formula; space group; system; method; remark; quadrupole coupling eQVzz/h of ¹⁴N [MHz]; net spin on the atom (in its Voronoi cell) [electrons]
wurtzite AlN; P63mc; Zn on Al's site next to a vacancy of Al, charge 0, spin 1, about Cs symmetry, nucleus: N with 3 Al at 1.88 to 1.90 Å, 3.55 Å from the atom with the most spin, mean of 2 alike; r²SCAN on HSE06 geometries; "the ground state is unsure; may be spin-contaminated"; 5.64; 0.818